Q: What does DFT (LDA) give for wurtzite AlN with Ga on 4.17% of the cation sites and Y on 4.17% of the cation sites (stress-free, one quasi-random Al44Ga2Y2N48 cell, uniform polarization reversal through the layered hexagonal structure)?
A: The Psp (half the switching charge along c) is 132.4 μC/cm².

Task: estimate the DFT (PBEsol) result for wurtzite ZnO:Al with 12.5% cation-site substitution and 6.25% of cation sites vacant for charge compensation (stress-free, one quasi-random Zn39Al6O48 cell, uniform polarization reversal through the layered hexagonal structure).
Answer: Psp (half the switching charge along c) 83.4 μC/cm²